Computed values

Formula, Space group, Method, Result
Zn3AsI2Cl, "Pm, No. 6", r2SCAN + spin-orbit coupling, magnitude of the valence-band spin splitting 0.00 meV; spin splitting of the conduction band 0.00 meV; conduction-band spin-splitting coefficient α 0.08 eV Å
Cs2TiF6, "Fm-3m, No. 225", r2SCAN + spin-orbit coupling, magnitude of the valence-band spin splitting 0.00 meV; valence-band spin-splitting constant 0.00 eV Å; spin splitting of the conduction band 0.00 meV; conduction-band spin-splitting coefficient α 0.00 eV Å
BaWN3, "P1, No. 1", r2SCAN + spin-orbit coupling, magnitude of the valence-band spin splitting 0.00 meV; valence-band spin-splitting constant 0.07 eV Å; spin splitting of the conduction band 180 meV
TlUVO6, "C2, No. 5", r2SCAN + spin-orbit coupling, magnitude of the valence-band spin splitting 260 meV; spin splitting of the conduction band 8 meV; conduction-band spin-splitting coefficient α 0.05 eV Å
KIn4I5, "I4/m, No. 87", r2SCAN + spin-orbit coupling, magnitude of the valence-band spin splitting 0.00 meV; valence-band spin-splitting constant 0.00 eV Å; spin splitting of the conduction band 0.00 meV; conduction-band spin-splitting coefficient α 0.00 eV Å
BaCaSc2F10, I4/mmm, r2SCAN + spin-orbit coupling, magnitude of the valence-band spin splitting 0.00 meV; valence-band spin-splitting constant 0.00 eV Å; spin splitting of the conduction band 0.00 meV; conduction-band spin-splitting coefficient α 0.00 eV Å
C24H14, P21/c, r2SCAN + spin-orbit coupling, magnitude of the valence-band spin splitting 0.00 meV; valence-band spin-splitting constant 0.00 eV Å; spin splitting of the conduction band 0.00 meV; conduction-band spin-splitting coefficient α 0.00 eV Å
Ag6TaNbTe8, P-4m2, r2SCAN + spin-orbit coupling, magnitude of the valence-band spin splitting 3 meV; spin splitting of the conduction band 0.00 meV
Ba3SnTe4, P4/mmm, r2SCAN + spin-orbit coupling, magnitude of the valence-band spin splitting 0.00 meV; valence-band spin-splitting constant 0.00 eV Å; spin splitting of the conduction band 0.00 meV; conduction-band spin-splitting coefficient α 0.00 eV Å
Rb2Se5, "P2_12_12_1, No. 19", r2SCAN + spin-orbit coupling, magnitude of the valence-band spin splitting 17 meV; valence-band spin-splitting constant 0.23 eV Å; spin splitting of the conduction band 26 meV
La2SiO5, "C2/c, No. 15", r2SCAN + spin-orbit coupling, magnitude of the valence-band spin splitting 0.00 meV; valence-band spin-splitting constant 0.00 eV Å; spin splitting of the conduction band 0.00 meV; conduction-band spin-splitting coefficient α 0.00 eV Å
Rb2ZnSnTe4, "I-42m, No. 121", r2SCAN + spin-orbit coupling, magnitude of the valence-band spin splitting 0.00 meV; spin splitting of the conduction band 3 meV; conduction-band spin-splitting coefficient α 0.13 eV Å
CsRuInH6, "P312, No. 149", r2SCAN + spin-orbit coupling, magnitude of the valence-band spin splitting 180 meV; spin splitting of the conduction band 37 meV
YAc(BO3)2, "C2/c, No. 15", r2SCAN + spin-orbit coupling, magnitude of the valence-band spin splitting 0.00 meV; valence-band spin-splitting constant 0.00 eV Å; spin splitting of the conduction band 0.00 meV; conduction-band spin-splitting coefficient α 0.00 eV Å
C8H12N6O7, "P2_1, No. 4", r2SCAN + spin-orbit coupling, magnitude of the valence-band spin splitting 0.00 meV; spin splitting of the conduction band 0.00 meV
NaRhTe2, "P-3m1, No. 164", r2SCAN + spin-orbit coupling, magnitude of the valence-band spin splitting 0.00 meV; valence-band spin-splitting constant 0.00 eV Å; spin splitting of the conduction band 0.00 meV; conduction-band spin-splitting coefficient α 0.00 eV Å
tetragonal Ruddlesden-Popper Sr3Hf2O7, -, r2SCAN + spin-orbit coupling, magnitude of the valence-band spin splitting 0.00 meV; valence-band spin-splitting constant 0.00 eV Å; spin splitting of the conduction band 0.00 meV; conduction-band spin-splitting coefficient α 0.00 eV Å
C32H22As2N4O2, P-1, r2SCAN + spin-orbit coupling, magnitude of the valence-band spin splitting 0.00 meV; valence-band spin-splitting constant 0.00 eV Å; spin splitting of the conduction band 0.00 meV; conduction-band spin-splitting coefficient α 0.00 eV Å
CdPt(PO4)2, C2/m, r2SCAN + spin-orbit coupling, magnitude of the valence-band spin splitting 0.00 meV; valence-band spin-splitting constant 0.00 eV Å; spin splitting of the conduction band 0.00 meV; conduction-band spin-splitting coefficient α 0.00 eV Å
CdPuO4(OH)2, "P1, No. 1", r2SCAN + spin-orbit coupling, magnitude of the valence-band spin splitting 69 meV; valence-band spin-splitting constant 0.21 eV Å; spin splitting of the conduction band 37 meV
BiCuO2, Immm, r2SCAN + spin-orbit coupling, magnitude of the valence-band spin splitting 0.00 meV; valence-band spin-splitting constant 0.00 eV Å; spin splitting of the conduction band 0.00 meV; conduction-band spin-splitting coefficient α 0.00 eV Å
C4H10CaN2O5, "P-1, No. 2", r2SCAN + spin-orbit coupling, magnitude of the valence-band spin splitting 0.00 meV; valence-band spin-splitting constant 0.00 eV Å; spin splitting of the conduction band 0.00 meV; conduction-band spin-splitting coefficient α 0.00 eV Å
NaTlAg2Cl6, "R3, No. 146", r2SCAN + spin-orbit coupling, magnitude of the valence-band spin splitting 0.00 meV; valence-band spin-splitting constant 0.07 eV Å; spin splitting of the conduction band 0.00 meV
Rb3VO3Se, "R3c, No. 161", r2SCAN + spin-orbit coupling, magnitude of the valence-band spin splitting 0.00 meV; spin splitting of the conduction band 0.00 meV
BaZn3Sn4O12, "Im-3, No. 204", r2SCAN + spin-orbit coupling, magnitude of the valence-band spin splitting 0.00 meV; valence-band spin-splitting constant 0.00 eV Å; spin splitting of the conduction band 0.00 meV; conduction-band spin-splitting coefficient α 0.00 eV Å
Ca3InSb3, "Pnma, No. 62", r2SCAN + spin-orbit coupling, magnitude of the valence-band spin splitting 0.00 meV; valence-band spin-splitting constant 0.00 eV Å; spin splitting of the conduction band 0.00 meV; conduction-band spin-splitting coefficient α 0.00 eV Å
RbBiTeSe, "R3m, No. 160", r2SCAN + spin-orbit coupling, magnitude of the valence-band spin splitting 50 meV; spin splitting of the conduction band 0.00 meV; conduction-band spin-splitting coefficient α 0.07 eV Å
Rb2BeGeBr6, "R3, No. 146", r2SCAN + spin-orbit coupling, magnitude of the valence-band spin splitting 17 meV; spin splitting of the conduction band 0.00 meV; conduction-band spin-splitting coefficient α 0.06 eV Å
Al2S3, "Cmc2_1, No. 36", r2SCAN + spin-orbit coupling, magnitude of the valence-band spin splitting 0.00 meV; spin splitting of the conduction band 0.00 meV
BaF4, R-3m, r2SCAN + spin-orbit coupling, magnitude of the valence-band spin splitting 0.00 meV; valence-band spin-splitting constant 0.00 eV Å; spin splitting of the conduction band 0.00 meV; conduction-band spin-splitting coefficient α 0.00 eV Å
AuAlTe2, "Ibam, No. 72", r2SCAN + spin-orbit coupling, magnitude of the valence-band spin splitting 0.00 meV; valence-band spin-splitting constant 0.00 eV Å; spin splitting of the conduction band 0.00 meV; conduction-band spin-splitting coefficient α 0.00 eV Å
CaIn2S4, Cccm, r2SCAN + spin-orbit coupling, magnitude of the valence-band spin splitting 0.00 meV; valence-band spin-splitting constant 0.00 eV Å; spin splitting of the conduction band 0.00 meV; conduction-band spin-splitting coefficient α 0.00 eV Å